Simulation summary

Si3N4(0001) (β phase, NH2: 6.0 nm⁻², NH: 6.0 nm⁻²), surface N atom (bonded to 2 H and Si, and to Hf of the adsorbate; donating an H bond to N; level with the adsorbate-free surface's top heavy atom; one of 3 alike) beside the adsorbed product of the step N-H* + HfCl4 → N-HfCl3* + HCl, 0.67 nm⁻² coverage by HSE06 ΔSCF on r2SCAN+rVV10 geometries (remark: its lab check passed, but had no case like this; the product may have lower forms) → N 1s BE (vs. E_vac of the adsorbate-free surface, one-point calibration to experiment) 402.27 eV, XPS chemical shift of N 1s from the substrate component 1.83 eV
amorphous SiO2 with 4.1 OH per nm², N atom (in a molecule with no bond to the surface; bonded to N and C; accepting an H bond from O) of intact adsorbed benzotriazole, coverage 0.69 per nm² by PBEsol ΔSCF on r2SCAN+rVV10 geometries (remark: its lab check passed, but had no case like this; one small patch, and a learned potential made the glass; the surface is metastable, as it has a lower form) → N 1s BE (vs. E_vac of the adsorbate-free surface, one-point calibration to experiment) 405.53 eV